We ran DFT-HSE06 on N on O's site with added H near the interface of amorphous Al2O3 on β-Ga2O3(-201) (site 1.1 Å deep in the β-Ga2O3 layer from interface 1) (remark: one site in one model; the passivant doesn't stay bonded at the defect; includes a wider rearrangement of the stack; not checked against measurements) and found that its binding energy (positive if bound) relative to a free H atom (Fermi level at the VBM of β-Ga2O3) is 5.93 eV.

When the second intermediate in the aqueous cleavage of the Ta-O bond of TaO(OH)2-OTaO(OH)2 (a cluster model of Ta2O5) by H3PO4 (4 further explicit waters, etchant at 1 mol/L, a path on which the metal first binds the new group; at this point: with the bond whole and a new group other than water on the metal) is calculated with B3LYP-D4/C-PCM, the Ta(central)–O(leaving) bond length is 1.965 Å.

We ran DFT-r2SCAN on an O atom (bonded to 4 Ga; 3.16 Å from the defect) at an O vacancy (charge 0; the missing O was bonded to 1 In and 2 Ga; nearest metals In at 1.3 Å, Ga at 1.6 Å, In at 3.5 Å, Ga at 3.5 Å and Ga at 3.5 Å) in amorphous ternary oxide containing indium and gallium in a mole ratio of 1 to 1 (remark: such values missed their lab check; a learned potential made the glass; includes a lasting rearrangement of the glass) and found that its ¹⁷O C_Q is -4.14 MHz and its η (EFG) is 0.09.

When aqueous HF plus H3O⁺ cleavage of the Si-O bond at SiF2-O in the strained SiO2 ring model SiF2O(SiH2O) (extra explicit H2O: 3, etchant: 1 mol/L, preassociated, mechanism: associative) is calculated with ωB97M-V/C-PCM//B3LYP-D4 (remark: this method missed its lab check; rough, as its top isn't a saddle), the Gibbs free energy barrier at 25 °C (largest rise from the reactants or any preceding minimum) is 38.8 kJ/mol and the log10 of the Eyring rate constant per bond (s⁻¹) at 25 °C and 1 M preassociated etchant is 6.0.